First-principles data

## W3MoO12 (Amm2), +2.4% uniaxial strain along [010]
r2SCAN meta-GGA results
remark: doubtful
average electron effective mass: 0.26 m0

## ordered Mg0.5Cd0.5ZnSiO4 (C2)
r2SCAN meta-GGA results
average electron effective mass: 0.37 m0

## ordered Ge1.5SnSi0.5N4 (Pm), +2% uniaxial deformation along [100]
PBEsol+D3(BJ) results
average electron effective mass: 0.23 m0

## Ga3AlB2N6 (Amm2), at 2 GPa
rev-vdW-DF2 results
average electron effective mass: 0.33 m0

## Sr2ZrSnO6 (I4/m)
DFT (PBEsol) results
average electron effective mass: 0.50 m0

## ordered Hf0.75Zr0.25O2 (P-43m)
revPBE results
average electron effective mass: 1.12 m0

## ordered W0.5Mo0.5S2, two-dimensional crystal, uniaxially strained in-plane by +1%, normal to a shortest lattice vector
r2SCAN meta-GGA results
average electron effective mass: 0.36 m0

## cubic perovskite rubidium trifluorozincate, +1.5% (111) biaxial strain, out-of-plane dimension fixed
PW91 results
average electron effective mass: 0.42 m0

## Ge2COS (Cc), -0.75% isotropic strain within the (001) plane
DFT (PBEsol) results
average electron effective mass: 0.37 m0

## BiSbAs2O10 (P-1), -1% isotropic strain within the (100) plane
DFT (PBE) results
average electron effective mass: 0.65 m0

## Ba2SrTi3O9 (P-3m1)
r2SCAN meta-GGA results
average electron effective mass: 0.63 m0

## CaZnO2 (R-3m)
DFT (PBE) results
average electron effective mass: 0.32 m0

## ordered ZnSn0.5Si0.5O3 (R3)
DFT (PBEsol) results
average electron effective mass: 0.25 m0

## ZrTiO4 (Cm), +1.6% uniaxial strain along [010], other dimensions held
GLLB-SC results
average electron effective mass: 7.95 m0

## ordered In0.25Ga0.75Te (P3m1), -0.8% isotropic strain within the (0001) plane
PBE+D3(BJ) results
remark: doubtful: the gap is so narrow that the bands may be inverted
average electron effective mass: 0.32 m0

## ordered Hf0.25Zr0.5Ti0.25O2 (I-42m)
mBJ results
average electron effective mass: 3.71 m0